DFT results

According to r2SCAN+SOC, Pb replacing Ta in NbTa$_2$B$_6$ in P$\bar{3}$1m (1/6 substitution) has a substitution energy of 8.3 eV.